Simulation summary

At the DFT-PBEsol level, Ca2Co2AgAuGe4 in C222 (remark: not the ground state) shows a mean distance from Ag to its 4 nearest neighbours of 2.466 Å.